Within HISS, tetragonal In2PSb in I-42d is found to have a calculated energy gap of 1.03 eV. The (11-20) surface of YGa3Al2 in P-3m1 (6.8 Å film) was studied in MACE-MPA-0 (machine-learned potential), where its surface energy equals 0.79 J m⁻². Within LDA, a neutral vacancy on the chlorine sublattice in cubic rubidium magnesium chloride (40-atom supercell, elemental reference states) (remark: doubtful: it includes the strain energy of another functional's geometry) is found to have an energy of formation of 4.65 eV. Within HSE06, monoclinic VTaHfSi6 in P2 is found to have a DOS within ~0.4 eV of E_F of 0.219 states/eV per atom. cubic AcKCl4 in Fd-3m was studied in r2SCAN, where its V/N equals 31.3 Å3/atom. Within mBEEF, H substituting for O in ZnAl2O4 spinel in Fd-3m (1 in 16) (remark: doubtful: it includes the strain energy of another functional's geometry) is found to have a substitution energy E_sub of 7.76 eV. A neutral vacancy on the zinc sublattice (4-fold site) in trigonal Zn6Ca2Si3 in P31m (33-atom simulation cell) was studied in HSE06, where its DOS within ~0.4 eV of E_F equals 0.209 states/eV per atom. Within PBEsol, monoclinic NbTaScYO8 in P2 is found to have a total (electronic + ionic) dielectric constant of 27.5. Within r2SCAN, MoIr5RhGa in Pmmm is found to have a DOS within ~0.4 eV of E_F of 0.596 states/eV per atom, a shear modulus (VRH average) of 173.1 GPa, a Hill-averaged Young's modulus of 439.4 GPa, a mixing energy relative to MoRh6Ga and MoIr6Ga in the P4/mmm structure of -5.828 meV atom⁻¹, a Poisson's ratio (Voigt–Reuss–Hill average) of 0.270 and an isotropic aggregate V_P of 5.529 km s⁻¹. Sr2P in R-3m was studied in BLYP, where its DOS within ~0.2 eV of E_F equals 0.491 states/eV per atom and its average band velocity magnitude at E_F equals 3.607 10⁵ m/s. A mercury dopant on a zinc site (site 1 of 3) in 6H-zinc sulfide (16.7% Hg doping) was studied in HSE06, where its calculated largest gap near E_F equals 1.991 eV and its calculated E_LUMO − E_HOMO equals 1.991 eV. When undoped ZnS (6H, P63mc) is measured, the band gap is 3.84 eV. Within HSE06+D3(BJ), a two-dimensional structure of monoclinic PtSn4S10 in C2/m (1L) is found to have a CBM depth below vacuum of 4.61 eV.